Computed values

With LDA, we obtain for Ga2Al2Te5S [Cm] (remark: doubtful: this method may have relaxed the cell to another structure than the given one) an E_form of -0.43 eV atom⁻¹.

Calculations on Cs2ZnO2 (cesium zinc oxide) [#72] with r2SCAN yield an E_form of -1.40 eV atom⁻¹.

Calculations on TiHfPtSe6 [P312] with r2SCAN (remark: doubtful: it includes the strain energy of another functional's geometry) yield an E_form of -1.04 eV atom⁻¹.

Calculations on Zr2SSe2Te [#156] with LDA yield an E_form of -1.31 eV atom⁻¹.

Calculations on Cu2FeI4 (copper iron iodide) [#121] with LDA yield an E_form of -0.42 eV atom⁻¹.

Calculations on Rb5CuSb2 [R-3m] with LDA (remark: doubtful: it includes the strain energy of another functional's geometry) yield an E_form of -0.35 eV atom⁻¹.

With PET-OMat-S+D3(BJ) (machine-learned potential), we obtain for Cd3HgSTe3 [#156] an E_form of -0.33 eV atom⁻¹.

Calculations on V2CSe2 [#166] with r2SCAN+D3(BJ) yield an E_form of -0.76 eV atom⁻¹.